GaAlLi$_2$K$_4$P$_4$ in I222, +1.5% (001) biaxial strain, out-of-plane dimension fixed; DFT-HSE06; computed smallest direct gap: 2.520 eV; energy relative to the unstrained cell: 2.293 meV/atom; mean in-plane stress, positive in tension: 1.126 GPa
YScSe2O6F2 in Pm, +1.6% biaxial strain in the (010) plane; GLLB-SC; computed smallest direct gap: 6.528 eV